Calculated properties

compound, symmetry, system, method, remark, result
PbBr3, C2/m, applied [100]–[010] shear of +2.25%, rVV10, without LO-TO splitting, highest zone-center phonon 207 cm⁻¹
Bi3GaO, Pm-3m, -, MACE-MPA-0 (machine-learned potential), doubtful: the cell is unstable against strain in DFT, shear modulus (Hill average) 10.10 GPa; Young's modulus (Hill average) 28.95 GPa; elastic constant C11 105.3 GPa; elastic constant C12 56.12 GPa; elastic constant C44 5.01 GPa; Poisson's ratio (Hill average) 0.433
TaAu3, P4/nmm, -, r²SCAN, -, volume 18 Å³ per atom
Sr3MoO6, C2/m, -, HSE, doubtful: two programs disagree under PBEsol, lattice constant a 10.08 Å; lattice constant b 5.897 Å
TaTiSi2, Pmn21, -, GGA-PBEsol, without LO-TO splitting, highest zone-center phonon 464 cm⁻¹
Ta3As5, Cmcm, -, GGA-PBEsol, without LO-TO splitting, highest zone-center phonon 284 cm⁻¹
CsKRb2Li4Te4, I4mm, "+1.5% biaxial strain in the (001) plane, other dimensions held", r²SCAN, -, lowest optical phonon at the zone centre (negative if imaginary) 51.77 cm⁻¹; mean electronic relative permittivity 4.102; long-wavelength refractive index (mean over directions) 2.025; birefringence (extraordinary less ordinary index) -0.075
Mg2Cu, P63/mmc, -, HSE, -, density of states within about 0.2 eV of the Fermi level 0.239 states/eV per atom
Rb2YScSeS3, Pm, -, HSE, -, volume 27 Å³ per atom
InAgSSe, R-3m, -, HSE, -, theoretical band gap 0.8 eV
Rb2SrOsO6, Fm-3m, -, GGA-PBEsol, without LO-TO splitting, highest zone-center phonon 836 cm⁻¹
HfSnPtSe5S, P1, -, vdW-DF-cx, doubtful, hole mass (harmonic mean over directions) 0.871 m_e